At the unimolecular rate theory on ωB97M-V//PBE0-D3(BJ) level, gaseous cyclo[C(C(CH3)2)CHCHC(CH2)CHCH] (partial pressure 10 Pa in 100 Pa of N₂) (remark: this method missed its lab check on main-group rates; faster routes may be missing) shows a log10 of an upper bound on the total one-step unimolecular decomposition rate in s⁻¹ (100 °C) of -21.8, a log10 of an upper bound on the total one-step unimolecular decomposition rate in s⁻¹ (200 °C) of -13.6, a log10 of an upper bound on the total one-step unimolecular decomposition rate in s⁻¹ (300 °C) of -8.2, a log10 of an upper bound on the total one-step unimolecular decomposition rate in s⁻¹ (400 °C) of -4.4 and a temperature at which an upper bound on the total one-step unimolecular decomposition rate reaches 0.01 s⁻¹ of 485 °C. At the unimolecular rate theory on CCSD(T)//PBE0-D3(BJ) level, gaseous Rh(C2H4)2Cp (10 Pa in 100 Pa of N2) (remark: the same calculation in ωB97M-V missed its lab check on main-group rates) shows a log10 of an upper bound on the total one-step unimolecular decomposition rate in s⁻¹ (100 °C) of -6.0, a log10 of an upper bound on the total one-step unimolecular decomposition rate in s⁻¹ (200 °C) of -0.9, a log10 of an upper bound on the total one-step unimolecular decomposition rate in s⁻¹ (300 °C) of 2.4, a log10 of an upper bound on the total one-step unimolecular decomposition rate in s⁻¹ (400 °C) of 4.7 and a temperature at which an upper bound on the total one-step unimolecular decomposition rate reaches 0.01 s⁻¹ of 175 °C. At the unimolecular rate theory on CCSD(T)//PBE0-D3(BJ) level, gaseous Ir(EtCp)(chd) (10 Pa in 100 Pa of N2, chd: 1,3-cyclohexadiene) (remark: the same calculation in ωB97M-V missed its lab check on main-group rates; faster routes may be missing) shows a log10 of an upper bound on the total one-step unimolecular decomposition rate in s⁻¹ (100 °C) of -28.2, a log10 of an upper bound on the total one-step unimolecular decomposition rate in s⁻¹ (200 °C) of -18.1, a log10 of an upper bound on the total one-step unimolecular decomposition rate in s⁻¹ (300 °C) of -11.6, a log10 of an upper bound on the total one-step unimolecular decomposition rate in s⁻¹ (400 °C) of -7.0 and a temperature at which an upper bound on the total one-step unimolecular decomposition rate reaches 0.01 s⁻¹ of 555 °C. At the unimolecular rate theory on ωB97M(2)//PBE0-D3(BJ) level, gaseous C2H2 (10 Pa in 100 Pa of N2) (remark: the same calculation in ωB97M-V missed its lab check on main-group rates; faster routes may be missing) shows a log10 of an upper bound on the total one-step unimolecular decomposition rate in s⁻¹ (100 °C) of -65.3, a log10 of an upper bound on the total one-step unimolecular decomposition rate in s⁻¹ (200 °C) of -48.8, a log10 of an upper bound on the total one-step unimolecular decomposition rate in s⁻¹ (300 °C) of -38.1 and a log10 of an upper bound on the total one-step unimolecular decomposition rate in s⁻¹ (400 °C) of -30.6. At the unimolecular rate theory on CCSD(T)//PBE0-D3(BJ) level, gaseous Mo(C6H6)(CO)3 (partial pressure 10 Pa in 100 Pa of N₂) (remark: the same calculation in ωB97M-V missed its lab check on main-group rates) shows a log10 of an upper bound on the total one-step unimolecular decomposition rate in s⁻¹ (100 °C) of -10.9, a log10 of an upper bound on the total one-step unimolecular decomposition rate in s⁻¹ (200 °C) of -4.7, a log10 of an upper bound on the total one-step unimolecular decomposition rate in s⁻¹ (300 °C) of -0.7, a log10 of an upper bound on the total one-step unimolecular decomposition rate in s⁻¹ (400 °C) of 2.1 and a temperature at which an upper bound on the total one-step unimolecular decomposition rate reaches 0.01 s⁻¹ of 265 °C. At the unimolecular rate theory on CCSD(T)//PBE0-D3(BJ) level, gaseous MoI3 (partial pressure 10 Pa in 100 Pa of N₂) (remark: the same calculation in ωB97M-V missed its lab check on main-group rates) shows a log10 of an upper bound on the total one-step unimolecular decomposition rate in s⁻¹ (100 °C) of -21.5, a log10 of an upper bound on the total one-step unimolecular decomposition rate in s⁻¹ (200 °C) of -14.4, a log10 of an upper bound on the total one-step unimolecular decomposition rate in s⁻¹ (300 °C) of -9.9, a log10 of an upper bound on the total one-step unimolecular decomposition rate in s⁻¹ (400 °C) of -6.9 and a temperature at which an upper bound on the total one-step unimolecular decomposition rate reaches 0.01 s⁻¹ of 665 °C. According to unimolecular rate theory on PBE0-D3(BJ), gaseous RhF5 (partial pressure 10 Pa in 100 Pa of N₂) (remark: the same calculation in ωB97M-V missed its lab check on main-group rates) has a log10 of an upper bound on the total one-step unimolecular decomposition rate in s⁻¹ (100 °C) of -4.5, a log10 of an upper bound on the total one-step unimolecular decomposition rate in s⁻¹ (200 °C) of -0.9, a log10 of an upper bound on the total one-step unimolecular decomposition rate in s⁻¹ (300 °C) of 1.3, a log10 of an upper bound on the total one-step unimolecular decomposition rate in s⁻¹ (400 °C) of 2.7 and a temperature at which an upper bound on the total one-step unimolecular decomposition rate reaches 0.01 s⁻¹ of 165 °C. According to unimolecular rate theory on ωB97M(2)//PBE0-D3(BJ), gaseous chd (10 Pa in 100 Pa of N2, chd: 1,3-cyclohexadiene) (remark: the same calculation in ωB97M-V missed its lab check on main-group rates; faster routes may be missing) has a log10 of an upper bound on the total one-step unimolecular decomposition rate in s⁻¹ (100 °C) of -27.8, a log10 of an upper bound on the total one-step unimolecular decomposition rate in s⁻¹ (200 °C) of -18.4, a log10 of an upper bound on the total one-step unimolecular decomposition rate in s⁻¹ (300 °C) of -12.3, a log10 of an upper bound on the total one-step unimolecular decomposition rate in s⁻¹ (400 °C) of -7.9 and a temperature at which an upper bound on the total one-step unimolecular decomposition rate reaches 0.01 s⁻¹ of 610 °C. According to unimolecular rate theory on ωB97M-V//PBE0-D3(BJ), gaseous Al(hfac)Cl2 (10 Pa in 100 Pa of N2, hfac: hexafluoroacetylacetonate) (remark: this method missed its lab check on main-group rates; faster routes may be missing) has a log10 of an upper bound on the total one-step unimolecular decomposition rate in s⁻¹ (100 °C) of -35.6, a log10 of an upper bound on the total one-step unimolecular decomposition rate in s⁻¹ (200 °C) of -23.8, a log10 of an upper bound on the total one-step unimolecular decomposition rate in s⁻¹ (300 °C) of -16.0, a log10 of an upper bound on the total one-step unimolecular decomposition rate in s⁻¹ (400 °C) of -10.6 and a temperature at which an upper bound on the total one-step unimolecular decomposition rate reaches 0.01 s⁻¹ of 660 °C. According to unimolecular rate theory on PBE0-D3(BJ), gaseous Ru(CH3)Cp(CO)2 (partial pressure 10 Pa in 100 Pa of N₂) (remark: the same calculation in ωB97M-V missed its lab check on main-group rates) has a log10 of an upper bound on the total one-step unimolecular decomposition rate in s⁻¹ (100 °C) of -12.3, a log10 of an upper bound on the total one-step unimolecular decomposition rate in s⁻¹ (200 °C) of -5.7, a log10 of an upper bound on the total one-step unimolecular decomposition rate in s⁻¹ (300 °C) of -1.4, a log10 of an upper bound on the total one-step unimolecular decomposition rate in s⁻¹ (400 °C) of 1.6 and a temperature at which an upper bound on the total one-step unimolecular decomposition rate reaches 0.01 s⁻¹ of 285 °C. According to unimolecular rate theory on PBE0-D3(BJ), gaseous WO2Br (10 Pa in 100 Pa of N2) (remark: the same calculation in ωB97M-V missed its lab check on main-group rates) has a log10 of an upper bound on the total one-step unimolecular decomposition rate in s⁻¹ (100 °C) of -43.6, a log10 of an upper bound on the total one-step unimolecular decomposition rate in s⁻¹ (200 °C) of -31.7, a log10 of an upper bound on the total one-step unimolecular decomposition rate in s⁻¹ (300 °C) of -24.1 and a log10 of an upper bound on the total one-step unimolecular decomposition rate in s⁻¹ (400 °C) of -18.8. According to unimolecular rate theory on CCSD(T)//PBE0-D3(BJ), gaseous TiBr4 (10 Pa in 100 Pa of N2) (remark: the same calculation in ωB97M-V missed its lab check on main-group rates) has a log10 of an upper bound on the total one-step unimolecular decomposition rate in s⁻¹ (100 °C) of -27.1, a log10 of an upper bound on the total one-step unimolecular decomposition rate in s⁻¹ (200 °C) of -18.2, a log10 of an upper bound on the total one-step unimolecular decomposition rate in s⁻¹ (300 °C) of -12.6, a log10 of an upper bound on the total one-step unimolecular decomposition rate in s⁻¹ (400 °C) of -8.8 and a temperature at which an upper bound on the total one-step unimolecular decomposition rate reaches 0.01 s⁻¹ of 730 °C. According to unimolecular rate theory on PBE0-D3(BJ), gaseous WOF4 (partial pressure 10 Pa in 100 Pa of N₂) (remark: the same calculation in ωB97M-V missed its lab check on main-group rates) has a log10 of an upper bound on the total one-step unimolecular decomposition rate in s⁻¹ (100 °C) of -55.0, a log10 of an upper bound on the total one-step unimolecular decomposition rate in s⁻¹ (200 °C) of -39.5, a log10 of an upper bound on the total one-step unimolecular decomposition rate in s⁻¹ (300 °C) of -29.4 and a log10 of an upper bound on the total one-step unimolecular decomposition rate in s⁻¹ (400 °C) of -22.4. According to unimolecular rate theory on r2SCAN-D4//PBE0-D3(BJ), gaseous CH3N(CH3)CH2CHCH2 (10 Pa in 100 Pa of N2) (remark: the same calculation in ωB97M-V missed its lab check on main-group rates; faster routes may be missing) has a log10 of an upper bound on the total one-step unimolecular decomposition rate in s⁻¹ (100 °C) of -11.4, a log10 of an upper bound on the total one-step unimolecular decomposition rate in s⁻¹ (200 °C) of -4.9, a log10 of an upper bound on the total one-step unimolecular decomposition rate in s⁻¹ (300 °C) of -0.7, a log10 of an upper bound on the total one-step unimolecular decomposition rate in s⁻¹ (400 °C) of 2.0 and a temperature at which an upper bound on the total one-step unimolecular decomposition rate reaches 0.01 s⁻¹ of 265 °C. At the unimolecular rate theory on ωB97M-V//PBE0-D3(BJ) level, gaseous MoOCl (partial pressure 10 Pa in 100 Pa of N₂) (remark: this method missed its lab check on main-group rates) shows a log10 of an upper bound on the total one-step unimolecular decomposition rate in s⁻¹ (100 °C) of -54.8, a log10 of an upper bound on the total one-step unimolecular decomposition rate in s⁻¹ (200 °C) of -41.2, a log10 of an upper bound on the total one-step unimolecular decomposition rate in s⁻¹ (300 °C) of -32.3 and a log10 of an upper bound on the total one-step unimolecular decomposition rate in s⁻¹ (400 °C) of -26.2. At the unimolecular rate theory on CCSD(T)//PBE0-D3(BJ) level, gaseous WO2F2 (partial pressure 10 Pa in 100 Pa of N₂) (remark: the same calculation in ωB97M-V missed its lab check on main-group rates) shows a log10 of an upper bound on the total one-step unimolecular decomposition rate in s⁻¹ (100 °C) of -63.2, a log10 of an upper bound on the total one-step unimolecular decomposition rate in s⁻¹ (200 °C) of -46.4, a log10 of an upper bound on the total one-step unimolecular decomposition rate in s⁻¹ (300 °C) of -35.6 and a log10 of an upper bound on the total one-step unimolecular decomposition rate in s⁻¹ (400 °C) of -28.1. According to unimolecular rate theory on ωB97M(2)//PBE0-D3(BJ), gaseous Ni(CO)4 (10 Pa in 100 Pa of N2) (remark: the same calculation in ωB97M-V missed its lab check on main-group rates) has a log10 of an upper bound on the total one-step unimolecular decomposition rate in s⁻¹ (100 °C) of -3.8, a log10 of an upper bound on the total one-step unimolecular decomposition rate in s⁻¹ (200 °C) of 0.3, a log10 of an upper bound on the total one-step unimolecular decomposition rate in s⁻¹ (300 °C) of 2.6, a log10 of an upper bound on the total one-step unimolecular decomposition rate in s⁻¹ (400 °C) of 3.9 and a temperature at which an upper bound on the total one-step unimolecular decomposition rate reaches 0.01 s⁻¹ of 135 °C. According to unimolecular rate theory on ωB97M-V//PBE0-D3(BJ), gaseous CH3C(CH2)NH2 (partial pressure 10 Pa in 100 Pa of N₂) (remark: this method missed its lab check on main-group rates; faster routes may be missing) has a log10 of an upper bound on the total one-step unimolecular decomposition rate in s⁻¹ (100 °C) of -35.7, a log10 of an upper bound on the total one-step unimolecular decomposition rate in s⁻¹ (200 °C) of -24.6, a log10 of an upper bound on the total one-step unimolecular decomposition rate in s⁻¹ (300 °C) of -17.4, a log10 of an upper bound on the total one-step unimolecular decomposition rate in s⁻¹ (400 °C) of -12.3 and a temperature at which an upper bound on the total one-step unimolecular decomposition rate reaches 0.01 s⁻¹ of 760 °C. At the unimolecular rate theory on CCSD(T)//PBE0-D3(BJ) level, gaseous cyclo[C(CH3)(SiCl3)CHCHCHCH] (partial pressure 10 Pa in 100 Pa of N₂) (remark: the same calculation in ωB97M-V missed its lab check on main-group rates; faster routes may be missing) shows a log10 of an upper bound on the total one-step unimolecular decomposition rate in s⁻¹ (100 °C) of -22.0, a log10 of an upper bound on the total one-step unimolecular decomposition rate in s⁻¹ (200 °C) of -13.0, a log10 of an upper bound on the total one-step unimolecular decomposition rate in s⁻¹ (300 °C) of -7.2, a log10 of an upper bound on the total one-step unimolecular decomposition rate in s⁻¹ (400 °C) of -3.1 and a temperature at which an upper bound on the total one-step unimolecular decomposition rate reaches 0.01 s⁻¹ of 435 °C. At the unimolecular rate theory on ωB97M(2)//PBE0-D3(BJ) level, gaseous Pt(acac)2 (10 Pa in 100 Pa of N2, acac: acetylacetonate) (remark: the same calculation in ωB97M-V missed its lab check on main-group rates) shows a log10 of an upper bound on the total one-step unimolecular decomposition rate in s⁻¹ (100 °C) of -21.8, a log10 of an upper bound on the total one-step unimolecular decomposition rate in s⁻¹ (200 °C) of -12.4, a log10 of an upper bound on the total one-step unimolecular decomposition rate in s⁻¹ (300 °C) of -6.3, a log10 of an upper bound on the total one-step unimolecular decomposition rate in s⁻¹ (400 °C) of -2.0 and a temperature at which an upper bound on the total one-step unimolecular decomposition rate reaches 0.01 s⁻¹ of 400 °C. According to unimolecular rate theory on ωB97M-V//PBE0-D3(BJ), gaseous CH4 (10 Pa in 100 Pa of N2) (remark: this method missed its lab check on main-group rates) has a log10 of an upper bound on the total one-step unimolecular decomposition rate in s⁻¹ (100 °C) of -48.0, a log10 of an upper bound on the total one-step unimolecular decomposition rate in s⁻¹ (200 °C) of -35.2, a log10 of an upper bound on the total one-step unimolecular decomposition rate in s⁻¹ (300 °C) of -26.8 and a log10 of an upper bound on the total one-step unimolecular decomposition rate in s⁻¹ (400 °C) of -21.0. At the unimolecular rate theory on CCSD(T)//PBE0-D3(BJ) level, gaseous CH3CH(CH3)CH(CH3)CH3 (partial pressure 10 Pa in 100 Pa of N₂) (remark: the same calculation in ωB97M-V missed its lab check on main-group rates; faster routes may be missing) shows a log10 of an upper bound on the total one-step unimolecular decomposition rate in s⁻¹ (100 °C) of -28.4, a log10 of an upper bound on the total one-step unimolecular decomposition rate in s⁻¹ (200 °C) of -18.0, a log10 of an upper bound on the total one-step unimolecular decomposition rate in s⁻¹ (300 °C) of -11.2, a log10 of an upper bound on the total one-step unimolecular decomposition rate in s⁻¹ (400 °C) of -6.5 and a temperature at which an upper bound on the total one-step unimolecular decomposition rate reaches 0.01 s⁻¹ of 535 °C. According to unimolecular rate theory on PBE0-D3(BJ), gaseous SiClI3 (partial pressure 10 Pa in 100 Pa of N₂) (remark: the same calculation in ωB97M-V missed its lab check on main-group rates) has a log10 of an upper bound on the total one-step unimolecular decomposition rate in s⁻¹ (100 °C) of -21.5, a log10 of an upper bound on the total one-step unimolecular decomposition rate in s⁻¹ (200 °C) of -14.0, a log10 of an upper bound on the total one-step unimolecular decomposition rate in s⁻¹ (300 °C) of -9.3, a log10 of an upper bound on the total one-step unimolecular decomposition rate in s⁻¹ (400 °C) of -6.0 and a temperature at which an upper bound on the total one-step unimolecular decomposition rate reaches 0.01 s⁻¹ of 595 °C. According to unimolecular rate theory on CCSD(T)//PBE0-D3(BJ), gaseous NbF5 (10 Pa in 100 Pa of N2) (remark: the same calculation in ωB97M-V missed its lab check on main-group rates; faster routes may be missing) has a log10 of an upper bound on the total one-step unimolecular decomposition rate in s⁻¹ (100 °C) of -55.3, a log10 of an upper bound on the total one-step unimolecular decomposition rate in s⁻¹ (200 °C) of -38.6, a log10 of an upper bound on the total one-step unimolecular decomposition rate in s⁻¹ (300 °C) of -28.7 and a log10 of an upper bound on the total one-step unimolecular decomposition rate in s⁻¹ (400 °C) of -21.8. According to unimolecular rate theory on PBE0-D3(BJ), gaseous Ni(EtCp)2 (partial pressure 10 Pa in 100 Pa of N₂) (remark: the same calculation in ωB97M-V missed its lab check on main-group rates) has a log10 of an upper bound on the total one-step unimolecular decomposition rate in s⁻¹ (100 °C) of -18.2, a log10 of an upper bound on the total one-step unimolecular decomposition rate in s⁻¹ (200 °C) of -11.4, a log10 of an upper bound on the total one-step unimolecular decomposition rate in s⁻¹ (300 °C) of -7.0, a log10 of an upper bound on the total one-step unimolecular decomposition rate in s⁻¹ (400 °C) of -3.7 and a temperature at which an upper bound on the total one-step unimolecular decomposition rate reaches 0.01 s⁻¹ of 460 °C. According to unimolecular rate theory on r2SCAN-D4//PBE0-D3(BJ), gaseous AlBr3 (10 Pa in 100 Pa of N2) (remark: the same calculation in ωB97M-V missed its lab check on main-group rates) has a log10 of an upper bound on the total one-step unimolecular decomposition rate in s⁻¹ (100 °C) of -41.3, a log10 of an upper bound on the total one-step unimolecular decomposition rate in s⁻¹ (200 °C) of -29.9, a log10 of an upper bound on the total one-step unimolecular decomposition rate in s⁻¹ (300 °C) of -22.6 and a log10 of an upper bound on the total one-step unimolecular decomposition rate in s⁻¹ (400 °C) of -17.4. At the unimolecular rate theory on PBE0-D3(BJ) level, gaseous CH3CH(CH3)NCHCHO (partial pressure 10 Pa in 100 Pa of N₂) (remark: the same calculation in ωB97M-V missed its lab check on main-group rates; faster routes may be missing) shows a log10 of an upper bound on the total one-step unimolecular decomposition rate in s⁻¹ (100 °C) of -19.1, a log10 of an upper bound on the total one-step unimolecular decomposition rate in s⁻¹ (200 °C) of -11.0, a log10 of an upper bound on the total one-step unimolecular decomposition rate in s⁻¹ (300 °C) of -5.7, a log10 of an upper bound on the total one-step unimolecular decomposition rate in s⁻¹ (400 °C) of -2.0 and a temperature at which an upper bound on the total one-step unimolecular decomposition rate reaches 0.01 s⁻¹ of 400 °C. At the unimolecular rate theory on r2SCAN-D4//PBE0-D3(BJ) level, gaseous Ru(hfac)2(CO)2 (10 Pa in 100 Pa of N2, hfac: hexafluoroacetylacetonate) (remark: the same calculation in ωB97M-V missed its lab check on main-group rates) shows a log10 of an upper bound on the total one-step unimolecular decomposition rate in s⁻¹ (100 °C) of -10.2, a log10 of an upper bound on the total one-step unimolecular decomposition rate in s⁻¹ (200 °C) of -4.3, a log10 of an upper bound on the total one-step unimolecular decomposition rate in s⁻¹ (300 °C) of -0.4, a log10 of an upper bound on the total one-step unimolecular decomposition rate in s⁻¹ (400 °C) of 2.3 and a temperature at which an upper bound on the total one-step unimolecular decomposition rate reaches 0.01 s⁻¹ of 255 °C. At the unimolecular rate theory on ωB97M(2)//PBE0-D3(BJ) level, gaseous CF3CHO (partial pressure 10 Pa in 100 Pa of N₂) (remark: the same calculation in ωB97M-V missed its lab check on main-group rates; faster routes may be missing) shows a log10 of an upper bound on the total one-step unimolecular decomposition rate in s⁻¹ (100 °C) of -29.9, a log10 of an upper bound on the total one-step unimolecular decomposition rate in s⁻¹ (200 °C) of -20.1, a log10 of an upper bound on the total one-step unimolecular decomposition rate in s⁻¹ (300 °C) of -13.8, a log10 of an upper bound on the total one-step unimolecular decomposition rate in s⁻¹ (400 °C) of -9.5 and a temperature at which an upper bound on the total one-step unimolecular decomposition rate reaches 0.01 s⁻¹ of 715 °C. At the unimolecular rate theory on ωB97M-V//PBE0-D3(BJ) level, gaseous CHCF (10 Pa in 100 Pa of N2) (remark: this method missed its lab check on main-group rates; faster routes may be missing) shows a log10 of an upper bound on the total one-step unimolecular decomposition rate in s⁻¹ (100 °C) of -63.2, a log10 of an upper bound on the total one-step unimolecular decomposition rate in s⁻¹ (200 °C) of -47.0, a log10 of an upper bound on the total one-step unimolecular decomposition rate in s⁻¹ (300 °C) of -36.5 and a log10 of an upper bound on the total one-step unimolecular decomposition rate in s⁻¹ (400 °C) of -29.1. At the unimolecular rate theory on PBE0-D3(BJ) level, gaseous SiFI3 (partial pressure 10 Pa in 100 Pa of N₂) (remark: the same calculation in ωB97M-V missed its lab check on main-group rates) shows a log10 of an upper bound on the total one-step unimolecular decomposition rate in s⁻¹ (100 °C) of -23.0, a log10 of an upper bound on the total one-step unimolecular decomposition rate in s⁻¹ (200 °C) of -15.2, a log10 of an upper bound on the total one-step unimolecular decomposition rate in s⁻¹ (300 °C) of -10.2, a log10 of an upper bound on the total one-step unimolecular decomposition rate in s⁻¹ (400 °C) of -6.8 and a temperature at which an upper bound on the total one-step unimolecular decomposition rate reaches 0.01 s⁻¹ of 635 °C. At the unimolecular rate theory on PBE0-D3(BJ) level, gaseous Rh(acac)(cod) (10 Pa in 100 Pa of N2, acac: acetylacetonate, cod: 1,5-cyclooctadiene) (remark: the same calculation in ωB97M-V missed its lab check on main-group rates; faster routes may be missing) shows a log10 of an upper bound on the total one-step unimolecular decomposition rate in s⁻¹ (100 °C) of -21.2, a log10 of an upper bound on the total one-step unimolecular decomposition rate in s⁻¹ (200 °C) of -12.1, a log10 of an upper bound on the total one-step unimolecular decomposition rate in s⁻¹ (300 °C) of -6.2, a log10 of an upper bound on the total one-step unimolecular decomposition rate in s⁻¹ (400 °C) of -2.1 and a temperature at which an upper bound on the total one-step unimolecular decomposition rate reaches 0.01 s⁻¹ of 400 °C.